## ScLuLa6O2 in Fm-3m, #225, (001) in-plane biaxial strain of +0.5%
r2SCAN results
density of states within about 0.2 eV of the Fermi level: 0.835 states/eV per atom
energy relative to the unstrained cell: 0.389 meV/atom
mean in-plane stress, positive in tension: 0.456 GPa

## PtPd4La in Cmmm, #65
r2SCAN+SOC results
density of states within about 0.2 eV of the Fermi level: 0.696 states/eV per atom

## RhTiSc in P4/nmm, #129, using the ScTiCu cell parameters
r2SCAN results
density of states within about 0.2 eV of the Fermi level: 0.917 states/eV per atom
Drude plasma energy (mean over directions): 2.509 eV
Drude plasma energy (in the basal plane): 2.289 eV
resistivity times mean free path, ρλ (mean over directions): 16.48 10⁻¹⁶ Ω m²
resistivity times mean free path, ρλ (in the basal plane): 17.86 10⁻¹⁶ Ω m²

## InZr4C2S in P-6m2, #187
LDA results
density of states within about 0.2 eV of the Fermi level: 0.255 states/eV per atom

## GaAl2CuLa in I4mm, #107, (001) in-plane biaxial strain of +1.5%
r2SCAN results
density of states within about 0.2 eV of the Fermi level: 0.283 states/eV per atom
energy relative to the unstrained cell: 3.431 meV/atom
mean in-plane stress, positive in tension: 1.934 GPa

## ZrNi2Ge2 in I4/mmm, #139
optB88-vdW results
density of states within about 0.2 eV of the Fermi level: 0.671 states/eV per atom

## PbHgCu2S4 in I-42m, #121, P = 2 GPa
v2-sregTM results
density of states within about 0.2 eV of the Fermi level: 0.231 states/eV per atom

## Zn5SSe2Te2 in R3m, #160
LDA results
density of states within about 0.2 eV of the Fermi level: 0.256 states/eV per atom

## L12 Pd3Ti
AM05 results
remark: doubtful: the average over energy may be far from the value at the Fermi level itself, and can even change the other way
density of states within about 0.2 eV of the Fermi level: 0.578 states/eV per atom

## Ti2ZnSn in P4/mmm
r2SCAN results
density of states within about 0.2 eV of the Fermi level: 0.679 states/eV per atom
mean Fermi velocity: 3.981 10⁵ m/s

## TaPd5 in Cmmm
PBEsol results
density of states within about 0.2 eV of the Fermi level: 0.523 states/eV per atom
shear modulus (Hill average): 89.65 GPa
Young's modulus (Hill average): 236.4 GPa
Poisson's ratio (Hill average): 0.318
longitudinal speed of sound in a polycrystal: 5.033 km/s
transverse speed of sound in a polycrystal: 2.598 km/s

## Al2Ti3Zr3Si in P-62m, #189
HSE06 results
density of states within about 0.2 eV of the Fermi level: 0.696 states/eV per atom

## Al4NiRu3 in Pmmm, #47
WC results
density of states within about 0.2 eV of the Fermi level: 0.537 states/eV per atom

## SnIn in P4/mmm, #123
LDA results
density of states within about 0.2 eV of the Fermi level: 0.489 states/eV per atom

## Tl2VF4 in I4/mmm, #139, (001) in-plane biaxial strain of +1.6%
PBEsol results
density of states within about 0.2 eV of the Fermi level: 0.473 states/eV per atom
spin polarisation near the Fermi level: 77.04 %
largest spin moment on one atom: 2.124 μB
energy relative to the unstrained cell: 1.835 meV/atom
mean in-plane stress, positive in tension: 1.161 GPa

## Pd2SrSiAs in I4mm, #107
LDA results
density of states within about 0.2 eV of the Fermi level: 0.467 states/eV per atom

## CuNiPdHf in Pmmm, #47
r2SCAN results
density of states within about 0.2 eV of the Fermi level: 0.726 states/eV per atom
mean Fermi velocity: 3.023 10⁵ m/s

## CaSn2As in P4/mmm, on the lattice of CaSn2Sb
PBEsol+D3(BJ) results
density of states within about 0.2 eV of the Fermi level: 0.568 states/eV per atom
mean Fermi velocity: 6.686 10⁵ m/s

## Zn4CoMn in P4/mmm, #123, uniaxially strained by -3% along [100], zero transverse strain
r2SCAN results
density of states within about 0.2 eV of the Fermi level: 0.566 states/eV per atom
largest spin moment on one atom: 3.851 μB

## Pd5V in Cmmm, #65
LDA results
density of states within about 0.2 eV of the Fermi level: 1.113 states/eV per atom
spin polarisation near the Fermi level: 21.21 %
largest spin moment on one atom: 0.470 μB

## Ni2NbSi2 in I4/mmm, #139, using the ZrNi2Si2 cell parameters
HSE06 results
density of states within about 0.2 eV of the Fermi level: 0.338 states/eV per atom

## Ga4P3As in R-3m, #166
LDA results
density of states within about 0.2 eV of the Fermi level: 0.463 states/eV per atom

## Zr3TiBi2Sb2 in P3m1
LDA results
density of states within about 0.2 eV of the Fermi level: 0.408 states/eV per atom

## Ti4Si3Pd in P4/mmm, #123
r2SCAN results
density of states within about 0.2 eV of the Fermi level: 0.652 states/eV per atom